DFT results

NiCuZnAl in F-43m
functional: r²SCAN
interband ε2 (3 eV): 18
interband ε2 (5 eV): 11

Bi₂Pd₃Sb₂ in #12, antimony-121 Mössbauer spectra
functional: r²SCAN
isomer shift against InSb (Sb): -1.71 mm/s
quadrupole coupling (Sb): 2.48 mm/s
field gradient Vzz (Sb): -5.66 ×10²¹ V/m²
field gradient's asymmetry (Sb): 0.37

L21 SnMnRh₂
functional: r²SCAN
elastic constant (C11): 234 GPa
elastic constant (C12): 163 GPa
elastic constant (C44): 108 GPa

Al₈Cu₄Ho in #139
functional: r²SCAN
states at the Fermi level: 0.25 per eV per atom

V₆CuO₁₅ in #1
functional: r2SCAN+U
hole mass (at 3° from a): 18 m_e

InAu₉Ag₂ in #123
functional: r²SCAN
shear modulus: 17.4 GPa
Young's modulus: 50.2 GPa
Poisson ratio: 0.44
density: 16.4 g/cm³
hydrostatic bulk modulus: 136 GPa
universal anisotropy index: 0.68

Rh₂Mg in #8
functional: r²SCAN
formation energy: -0.25 eV/atom

C₁₄H₁₄B₂N₂NiO₈S₄ in #2
functional: r2SCAN+rVV10
mean Bader basin volume (N): 13.1 Å³
mean Bader basin volume (H): 4.2 Å³
mean Bader basin volume (Ni): 11.5 Å³
mean Bader basin volume (B): 2.0 Å³
mean Bader basin volume (C): 9.6 Å³
mean Bader basin volume (O): 18.2 Å³

Zn₂Pt₂Ca in #139
functional: r²SCAN
plasma frequency: 4.66 eV
rms Fermi velocity: 7.22 ×10⁵ m/s
resistivity times mean free path: 17.6 ×10⁻¹⁶ Ω m²
lowest plasma frequency: 2.58 eV
highest plasma frequency: 5.41 eV
resistivity times mean free path along best axis: 13.5 ×10⁻¹⁶ Ω m²

NpCaNaCl₆ in #163
functional: r2SCAN+U
field gradient Vzz (Na): 0.107 ×10²¹ V/m²
field gradient's asymmetry (Na): 0.00
quadrupole coupling size (Na): 0.270 MHz
highest NQR line (Na): 0.135 MHz
field gradient Vzz (Ca): 0.81 ×10²¹ V/m²
field gradient's asymmetry (Ca): 0.00

C₆H₁₄ClNO₆ in #4
functional: r2SCAN+rVV10
formation energy: -0.37 eV/atom

Mg6Rh2Pt in P-3m1
functional: r²SCAN
remark: metallic, and in good metals electrons carry most of the heat
bulk over shear modulus: 1.91
longitudinal sound speed: 4.91 km/s
transverse sound speed: 2.73 km/s
mean sound speed: 3.04 km/s
Debye temperature: 354 K
minimum lattice thermal conductivity: 0.88 W/(m K)

CsCdInI4 in P21/m
functional: r2SCAN+rVV10
formation energy: -0.95 eV/atom

InBiO₄ in #13
functional: r²SCAN
hole mass (at 37° from a): 2.2 m_e
hole mass (along b): 9.1 m_e
hole mass (at 37° from the normal to the ab plane): 13 m_e

MnNiK₂S₄ in #70
functional: r²SCAN
formation energy: -0.97 eV/atom

AuSb2O6 in P21/c
functional: HSE
computed band gap: 0.29 eV